First-principles data

Crystal	Symmetry	Theory	Magnetization M [μ_B/atom]
Hf2Ti3Ge4	P21/c, no. 14	r2SCAN+rVV10	0.0
AgSn3Te4	R-3m	r2SCAN+rVV10	0.0
zinc blende ZnS	-	hybrid DFT (HSE06)	0.0
LiBa2Fe2N3	C2/c, no. 15	DFT (r2SCAN)	0.0